Calculated properties

Compound & Case & Theory & Remark & Result \\
\hline
F diffusion within the Σ5 symmetric tilt grain boundary with (310) boundary plane and [001] tilt axis in fcc Cu & - & r²SCAN & this method missed its lab check & activation energy including any defect formation (along [001]) 0.54 eV; activation energy including any defect formation (along [1-30]) 1.02 eV; activation energy in the easiest direction minus the bulk's -0.57 eV; activation energy in the easiest direction minus the bulk's, plus the segregation energy -1.67 eV \\
diffusion of Ti along the coincidence interface between Cu(111) and N-terminated TiN(111) & commensurate 4:3 interface supercell, rotated 30°, TiN strained -2.4%/-2.4% & RPBE & the same calculation in r2SCAN missed its lab check; an idealized interface & activation energy including any defect formation (along [-101]) 1.89 eV; activation energy including any defect formation (along [1-21]) 1.89 eV; activation energy in the easiest direction minus the bulk's 0.27 eV; activation energy in the easiest direction minus the bulk's, plus the segregation energy -2.58 eV \\
Zn diffusion along the (10-13)[1-210] symmetric tilt grain boundary in hcp Ru & - & GGA-PBEsol & the same calculation in r2SCAN missed its lab check & activation energy including any defect formation (along [1-210]) 3.30 eV; activation energy including any defect formation (along [30-3-2]) 5.18 eV; activation energy in the easiest direction minus the bulk's -1.69 eV; activation energy in the easiest direction minus the bulk's, plus the segregation energy -2.36 eV \\
Ag diffusion along the coincidence interface of Rh(111) with Al-terminated α-Al2O3(0001) & matched at 3:1 surface cells, rotated by 30°, Al2O3 strained by -2.2% and -2.2% & RPBE & the same calculation in r2SCAN missed its lab check; an idealized interface; the cell's two interfaces act on each other across the thin layer & activation energy including any defect formation (along [-101]) 1.84 eV; activation energy including any defect formation (along [1-21]) 1.84 eV; activation energy in the easiest direction minus the bulk's -1.37 eV; activation energy in the easiest direction minus the bulk's, plus the segregation energy -1.75 eV \\
sulfur diffusing along a symmetric Σ3 (112)[1-10] tilt boundary in FCC rhodium & - & RPBE & the same calculation in r2SCAN missed its lab check & activation energy including any defect formation (along [1-10]) 0.71 eV; activation energy including any defect formation (along [11-1]) 2.11 eV; activation energy in the easiest direction minus the bulk's -1.37 eV; activation energy in the easiest direction minus the bulk's, plus the segregation energy -2.52 eV \\
boron diffusion in bulk face-centered cubic iridium & - & RPBE & the same calculation in r2SCAN missed its lab check & activation energy including any defect formation 2.26 eV \\
O diffusion along the coincidence interface of Ru(0001) with O-terminated α-quartz SiO2(0001) & matched at 13:4 surface cells, rotated by 13.9°, SiO2 strained by -0.9% and -0.9% & GGA-PBEsol & the same calculation in r2SCAN missed its lab check; an idealized interface; some host atoms leave their sites in the lowest form; may depend on the cell's width & activation energy including any defect formation (along [2-1-10]) 2.20 eV; activation energy including any defect formation (along [01-10]) 2.20 eV; activation energy in the easiest direction minus the bulk's 1.17 eV; activation energy in the easiest direction minus the bulk's, plus the segregation energy -2.45 eV \\
Ge diffusion along the coincident-site Cu(111)/TaN(0001) heterointerface (N-terminated, WC-type TaN) & commensurate 4:3 interface supercell, rotated 30°, TaN strained -0.6%/-0.6% & GGA-PBEsol & the same calculation in r2SCAN missed its lab check; an idealized interface & activation energy including any defect formation (along [-101]) 1.36 eV; activation energy including any defect formation (along [1-21]) 1.36 eV; activation energy in the easiest direction minus the bulk's -0.52 eV; activation energy in the easiest direction minus the bulk's, plus the segregation energy -0.57 eV \\
H diffusion along the Σ19 (116)[1-10] symmetric tilt grain boundary in bcc Mo & - & RPBE & the same calculation in r2SCAN missed its lab check & activation energy including any defect formation (along [1-10]) 0.15 eV; activation energy including any defect formation (along [33-1]) 1.08 eV; activation energy in the easiest direction minus the bulk's -0.01 eV; activation energy in the easiest direction minus the bulk's, plus the segregation energy -0.91 eV \\
P interface diffusion at the Rh(111) ∥ β-Si3N4(0001) CSL interface & commensurate 25:3 interface supercell, rotated 30°, Si3N4 strained 2%/2% & RPBE & the same calculation in r2SCAN missed its lab check; an idealized interface & activation energy including any defect formation (along [-101]) 1.80 eV; activation energy including any defect formation (along [1-21]) 1.80 eV; activation energy in the easiest direction minus the bulk's -0.10 eV; activation energy in the easiest direction minus the bulk's, plus the segregation energy -1.85 eV \\
interphase-boundary diffusion of Bi along the coincidence-matched Cu(111)/Ru(0001) interface & 13:12 surface unit cells, twist angle 16.1°, in-plane strain in Ru of -2.7% and -2.7% & GGA-PBEsol & the same calculation in r2SCAN missed its lab check; an idealized interface & activation energy including any defect formation (along [-101]) 1.50 eV; activation energy including any defect formation (along [1-21]) 1.50 eV; activation energy in the easiest direction minus the bulk's -0.07 eV; activation energy in the easiest direction minus the bulk's, plus the segregation energy -0.56 eV \\
Ga diffusion along the coincidence interface of Cu(111) with β-Si3N4(0001) & matched at 9:1 surface cells, rotated by 0°, Si3N4 strained by -0.3% and -0.3% & RPBE & the same calculation in r2SCAN missed its lab check; an idealized interface & activation energy including any defect formation (along [-101]) 1.49 eV; activation energy including any defect formation (along [1-21]) 1.49 eV; activation energy in the easiest direction minus the bulk's -0.13 eV; activation energy in the easiest direction minus the bulk's, plus the segregation energy -0.28 eV \\